Simulation summary

We ran DFT (LDA) on Hf3SnN (Cmcm) and found that its volume is 16.8 Å³/atom. We ran DFT-r2SCAN on Fe3Ni5 (I4/mmm) and found that its volume is 11.0 Å³/atom. When Hf3SnC2 (P63/mmc) is calculated with DFT-r2SCAN, the volume is 15.7 Å³/atom. When AgIrS2 (R-3m) is calculated with r²SCAN+rVV10, the volume is 19.4 Å³/atom. When Hf35Ir (P-6m2) (no spin) is calculated with DFT-r2SCAN, the volume is 22.0 Å³/atom. When Ca7ScTa32O88 (P312) is calculated with DFT-r2SCAN, the volume is 12.8 Å³/atom. When Nb7Ru6B8 (P6/m) is calculated with DFT-r2SCAN, the volume is 11.7 Å³/atom. When AuO (F-43m) is calculated with DFT-r2SCAN, the volume is 16.1 Å³/atom.